We ran B2GP-PLYP-D3(BJ)//ωB97X-D3(BJ) on the gas-phase dissociative electron attachment e⁻ + HNEtMe → NEtMe⁻ + H (parent molecule: ethylmethylamine) (remark: not checked against measurements) and found that its thermochemical threshold at 0 K is 3.28 eV.
When AlHF* → AlF* + H* on Al/Ir-terminated IrAl(110) is calculated with rev-vdW-DF2 (remark: this method puts whole depositions too far uphill; a bond is so stretched that an adsorbate may be little more than its pieces), the reaction energy with each species adsorbed separately is -0.14 eV.
When the gas-phase reaction AlMe2(O2CH) → AlMe2 + O2CH is calculated with a collision-limit estimate on PBE0-D3(BJ) (remark: not checked against measurements), the upper limit of log10 k∞ (k∞ in s⁻¹) at 200 °C is -41.3, the upper limit of log10 k∞ (k∞ in s⁻¹) at 300 °C is -30.6 and the upper limit of log10 k∞ (k∞ in s⁻¹) at 400 °C is -23.2.
We ran rev-vdW-DF2 on Ni(111) with adsorbed NH2 and no other surface species or termination layer (not dissociated, surface concentration 1.20E14 cm-2) and found that its length of the shortest adsorbate-to-surface N-Ni bond is 1.92 Å.
We ran transition-state theory on optB88-vdW//r2SCAN+rVV10 on MoO2Br2 adsorbed on a full inhibitor layer of (dimethylamino)trimethylsilane (bound by SiMe3(NMe2) + H* → SiC3H9* + C2H7N; 2.8 per nm²), less one molecule per cell, on OH-terminated amorphous SiO2 (4.1 OH nm⁻²) (1.45 nm² surface unit cell) (remark: not checked against measurements; one patch of a glass that a learned potential made; the slab has a lower form; with estimated vibrations) and found that its log10 k_des (k_des in s⁻¹) for desorption of the intact molecule at 250 °C is 11.7 and its log10 k_des (k_des in s⁻¹) for desorption of the intact molecule at 400 °C is 12.9.
We ran HSE06 on r2SCAN geometries on an O atom (bonded to 2 In and 1 Ga; 3.42 Å from the defect) at an O vacancy holding one H (charge +1; as H on metal; the missing O was bonded to 1 In, 1 Ga and 1 Zn; nearest metals Ga at 1.8 Å, Zn at 1.9 Å, In at 2.2 Å, In at 3.5 Å and Ga at 3.5 Å) in amorphous phase of In-Ga-Zn-O with 2:1:2 cation stoichiometry (remark: such values missed their lab check; a learned potential made the glass) and found that its ¹⁷O quadrupolar coupling constant C_Q is 5.84 MHz.
When an O atom (bonded to 2 In, 1 Ga and 1 Zn; 3.22 Å from the defect) at interstitial H (charge +1; as a hydroxyl; nearest metals Zn at 2.3 Å, Zn at 2.4 Å, In at 2.7 Å, In at 2.8 Å and Ga at 2.9 Å) in amorphous In-Ga-Zn oxide (In:Ga:Zn = 4:2:3) is calculated with r2SCAN meta-GGA (remark: such values missed their lab check; a learned potential made the glass; the structure isn't a minimum in HSE06; includes a lasting rearrangement of the glass), the ¹⁷O quadrupolar coupling constant C_Q is 1.94 MHz and the electric field gradient asymmetry parameter is 0.43.
We ran PBEsol (partly with r2SCAN force constants) + T-matrix and Boltzmann transport on a molybdenum-for-tin substitution (Mo_Sn) in rutile SnO2 (q = +2, defect density 1×10²⁰ cm⁻³, RTA at 300 K, without phonon-carrier scattering) (remark: the same calculation in r2SCAN missed its lab check on dopants that give free carriers; the defect's scattering is probably a little low; the change in the bonds probably reaches beyond the atoms calculated) and found that its cut-off frequency below which phonon modes account for 50% of the lattice heat conduction is 2.7 THz and its phonon mean free path at 50% cumulative thermal conductivity is 54 nm.
We ran r2SCAN meta-GGA on a Zn atom (bonded to 4 O; 2.46 Å from the defect) at an O vacancy holding one H (charge +1; as H on metal; the missing O was bonded to 2 In and 2 Zn; nearest metals Zn at 1.8 Å, In at 2.1 Å, In at 2.3 Å, Zn at 2.5 Å and In at 3.1 Å) in amorphous phase of In-Ga-Zn-O with 1:1:2 cation stoichiometry (remark: such values missed their lab check; a learned potential made the glass) and found that its nuclear quadrupole coupling constant C_Q of ⁶⁷Zn is 28.0 MHz and its electric field gradient asymmetry parameter is 0.89.
We ran harmonic transition-state theory on rev-vdW-DF2 on the reaction CuO(iPr-amd)* → Cu(iPr-amd)* + O* on Cu(111) (iPr-amd: N,N'-diisopropylacetamidinate) (remark: this method missed its lab check on barriers; the saddle has no imaginary mode on a rigid slab) and found that its base-10 logarithm of the forward reaction rate constant in s⁻¹ at 200 °C is 4.9, its base-10 logarithm of the forward reaction rate constant in s⁻¹ at 300 °C is 6.3, its base-10 logarithm of the forward reaction rate constant in s⁻¹ at 400 °C is 7.2 and its log10 of the reverse rate constant in s⁻¹ at 300 °C, per site at unit coverages is 10.1.
We ran r2SCAN meta-GGA on a boron-for-oxygen substitution (B_O) in bixbyite Sc2O3 (remark: this charge state isn't settled) and found that its μ_B in the PAW sphere at defect charge state q = +2 is 0.03 μ_B and its μ_B in the PAW sphere at defect charge state q = 0 is 0.23 μ_B.
We ran r2SCAN+rVV10 with HSE06 band edges on a hafnium-for-boron substitution (Hf_B) in hexagonal BN (remark: such peaks were too low in GaN; this method missed its lab check on levels) and found that its emission peak energy for radiative hole capture in charge state 0 is 2.98 eV.